Calculated properties

| Formula | Space group | Theory | Electron effective mass [m₀] |
|---|---|---|---|
| MnScPaO6 | P312 | r²SCAN+U | 15.00 |
| CsAgF2 | Cmcm | DFT (r2SCAN) | 0.58 |
| Y2In3NpTe6 | C2/m | r²SCAN+rVV10 | 0.62 |
| KIO2Cl2 | Cmcm | r²SCAN+rVV10 | 2.20 |
| BaLaMnNbO6 | P1 | r²SCAN+U | 3.20 |
| RbU(PO4)2 | P-3m1 | r²SCAN+U | 4.10 |
| AgHg3Cl8 | P-1 | r²SCAN+rVV10 | 19.00 |
| K2Ag2ZrSe4 | C222 | r²SCAN+rVV10 | 0.44 |
| TbLuCu2O2Se2 | P4mm | DFT (r2SCAN) | 0.26 |
| K4AtBr3 | Cmmm | r²SCAN+rVV10 | 0.36 |
| ordered Cs0.5Rb0.5AuO | Amm2 | r²SCAN+rVV10 | 0.87 |
| Cs2Cd3Br8 | C2/m | r²SCAN+rVV10 | 0.41 |
| LiBaP | P-6m2 | r²SCAN+rVV10 | 0.26 |
| CsNa2CrH6 | Pnnm | DFT (r2SCAN) | 0.77 |
| Tc(SO4)2 | C2/c | r²SCAN+rVV10 | 41.00 |
| (C12H10O4N2)Cl2 | C2 | r²SCAN+rVV10 | 6.90 |